DFT results

- rubidium hexafluorobismuthate (RbBiF6) in R-3: DD-r²SCANH with spin-orbit coupling difference between the lowest direct and fundamental band gaps (E_dir − Eg) in DD-r2SCANH 0.18 eV
- RbGa2NbO6 in P6322: r²SCAN+rVV10 formation energy -2.29 eV atom⁻¹